DFT results

With r²SCAN+rVV10, we obtain for Ba₂SnO₄(001) [I4/mmm] with an Al(100) [Fm3̄m] overlayer, lattice match 2 (remark: this method failed a lab check: work of separation) a work of separation of 0.791 J m⁻².

With r²SCAN+rVV10, we obtain for 4H SiC(101̄0) with a Cu(111) [Fm3̄m] overlayer (remark: this method failed a lab check: work of separation) a work of separation of 2.93 J m⁻².

Calculations on La₂O₃(110) [Ia3̄] with a LaOF(100) [P4/nmm] overlayer with r²SCAN+rVV10 yield a work of separation of 2.02 J m⁻², a shortest interatomic distance across the interface of 2.33 Å and an interfacial dipole of 0.440 eV.

Calculations on NaBiO₃(0001) [R3̄] with a Sb₂Te(0001) [P3̄m1] overlayer with r²SCAN+rVV10 (remark: this method failed a lab check: work of separation) yield a work of separation of 0.258 J m⁻².

With r²SCAN+rVV10, we obtain for ZnP₂(001) [P4₃2₁2] with a CaPtF₆(101̄1) [R3̄] overlayer a work of separation of 0.643 J m⁻², a shortest interatomic distance across the interface of 2.00 Å and an interfacial dipole of 0.563 eV.

With r²SCAN+rVV10, we obtain for Pm-3m HfRu(110) on P42/mnm ZnSb2O6(100) (remark: this method failed a lab check: work of separation) a work of separation of 4.71 J m⁻².

Calculations on ZrO₂(100) [P4₂/nmc] with a Mg₂Ge(110) [Fm3̄m] overlayer with r²SCAN+rVV10 yield a work of separation of 1.46 J m⁻², a shortest interatomic distance across the interface of 1.92 Å and an interfacial dipole of 1.65 eV.

With r²SCAN+rVV10, we obtain for Fm-3m CdO(100) on Fd-3m MgSc2S4(100) a work of separation of 0.821 J m⁻², a shortest interatomic distance across the interface of 1.92 Å and an interfacial dipole of -2.13 eV.

With r²SCAN+rVV10, we obtain for MoS₂(0001) [R3m] with a GaSe(0001) [P6̄m2] overlayer a work of separation of 0.265 J m⁻², a shortest interatomic distance across the interface of 3.54 Å and an interfacial dipole of -0.0813 eV.

With r²SCAN+rVV10, we obtain for InP(110) [F4̄3m] with a KZnF₃(110) [Pm3̄m] overlayer a work of separation of 0.876 J m⁻², a shortest interatomic distance across the interface of 2.21 Å and an interfacial dipole of 0.202 eV.

Calculations on MgGeP₂(100) [I4̄2d] with a SrF₂(110) [Fm3̄m] overlayer with r²SCAN+rVV10 yield a work of separation of 0.310 J m⁻², a shortest interatomic distance across the interface of 1.72 Å and an interfacial dipole of -1.35 eV.

Calculations on Hf(101̄1) [P6₃/mmc] with a NiAl(110) [Pm3̄m] overlayer with r²SCAN+rVV10 yield a work of separation of 3.74 J m⁻², a shortest interatomic distance across the interface of 2.47 Å and a contact potential difference V_CPD of 0.911 eV.